formula & symmetry & case & functional & remark & result \\
\hline
CsHBr₂ & I4/mcm & +0.75% shear strain between [110] and [001] & DFT-PBEsol & - & CBM effective mass 0.35 m₀ \\
Al₇Co₂Mn₂ & C2/m & +1% biaxial strain in the (001) plane & DFT-r2SCAN & - & cell parameter a 6.282 angstrom; length of lattice vector b 7.786 angstrom; c 6.404 angstrom; ρ_calc 4.557 g cm⁻³; mean nearest-neighbor separation 2.452 angstrom; shortest bond length from Al to its first coordination sphere 2.425 angstrom \\
PtCoLaSi₂ & P4/nmm & on the lattice of LaIrPtSi2 & SevenNet-l3i5 (machine-learned potential) & - & shear modulus (VRH average) 30.49 GPa; modulus of elasticity (Hill average) 82.92 GPa; C11 142.2 GPa; C12 61.00 GPa; C13 87.21 GPa; C33 134.2 GPa \\
TiAl3-type Pd3In & I4/mmm & -3% biaxial strain in the (001) plane & DFT-r2SCAN & - & lattice strain perpendicular to the (001) planes 4.652 % \\
In₂YbO₄ & C2/m & - & mBJ & 4f levels left out & calculated E_g 2.0 eV \\
ordered Rb₀.₅K₀.₅P₃ & P4/mcc & - & DFT-r2SCAN & - & CBM effective mass 0.53 m₀ \\
AlAuB4 & P6/mmm & at 12 GPa & MS2 & - & calculated E_g 0.0 eV \\
Pt₃Zn₃Rh₂ & C222 & - & DFT-PBEsol & - & θ_D from the mean sound velocity 287.4 K \\